{"formula": "amorphous SiO2 with 4.1 OH per nm²", "case": "reaction O-[C3H9Si]* + AlEt3 → O-AlEt2* + [C3H9Si]Et (AlEt3 = triethylaluminium) at a full inhibitor layer of (dimethylamino)trimethylsilane (bound by SiMe3(NMe2) + H* → SiC3H9* + C2H7N; 2.8 per nm²), less one molecule per cell,, 1.45 nm² cell, gas at 10 Pa", "xc": "transition-state theory on HSE06-D3(BJ)//r2SCAN+rVV10", "remark": "not checked against measurements; one patch of a glass that a learned potential made; the slab has a lower form; with estimated vibrations", "log10 of the surface reaction rate constant relative to the adsorbed state, k in s⁻¹, T = 250 °C": -10.4}
{"formula": "a-Si3N4 surface bearing 4.3 NH2 groups and 4.3 NH groups per nm²", "case": "reaction N-H* + MoCp2H2 → N-MoH2(C5H5)* + CpH (MoCp2H2 = bis(cyclopentadienyl)dihydridomolybdenum) at a full inhibitor layer of acetylacetone (enol) (bound by Hacac + NH2* → C5H7O2* + NH3; 3.4 per nm²), in-plane cell area 1.16 nm², pressure of the gas 10 Pa", "xc": "transition-state theory on HSE06-D3(BJ)//r2SCAN+rVV10", "remark": "not checked against measurements; a structure isn't fully relaxed; from a constrained structure, not a true saddle; its edge-sharing tetrahedra may be unusually reactive; one patch of a glass that a learned potential made; the slab has a lower form; with estimated vibrations", "log10 of the surface reaction rate constant relative to the adsorbed state, k in s⁻¹, T = 250 °C": -64.8}
{"formula": "amorphous Al2O3 with 7.2 OH/nm²", "case": "reaction [C4H10Si]H* + MoCl5 → [C4H10Si]MoCl4* + HCl at a full inhibitor layer of butylsilane (bound by SiH3(nBu) + H* → SiC4H11* + H2; 2.7 per nm²), less one molecule per cell,, in-plane cell area 1.11 nm², pressure of the gas 10 Pa", "xc": "transition-state theory on optB88-vdW//r2SCAN+rVV10", "remark": "not checked against measurements; one patch of a glass that a learned potential made; the slab has a lower form; with estimated vibrations", "log10 of the surface reaction rate constant relative to the adsorbed state, k in s⁻¹, T = 400 °C": 4.8}
{"formula": "amorphous HfO2 with 6.7 OH/nm²", "case": "reaction O-H* + Hf(MeCp)2Me(OMe) → O-Hf(MeCp)2Me* + MeOH (Hf(MeCp)2Me(OMe) = methoxo(methyl)bis(methylcyclopentadienyl)hafnium) at a full inhibitor layer of acetylacetone (enol) (bound by Hacac + OH* → C5H7O2* + H2O; 3.3 per nm²), in-plane cell area 1.19 nm², pressure of the gas 10 Pa", "xc": "transition-state theory on rev-vdW-DF2//r2SCAN+rVV10", "remark": "not checked against measurements; a higher saddle may lie on the way; a lower path may exist; a spectator ligand has slipped on or left its metal; a surface atom is drawn up, over an unknown barrier; an unconfirmed saddle; one patch of a glass that a learned potential made; with estimated vibrations", "log10 of the surface reaction rate constant relative to the adsorbed state, k in s⁻¹, T = 250 °C": -20.3}